Computed values

[PBEsol] La2YLuO6 in P3m1: lattice constant a = 3.761 Å, lattice constant c = 11.67 Å, density = 7.405 g/cm³, mean distance to the nearest neighbour = 2.310 Å